DFT results

DFT-r2SCAN run on V3Te2Se2 [No. 12] finished: N(EF) including spin-orbit coupling = 0.15 per eV per atom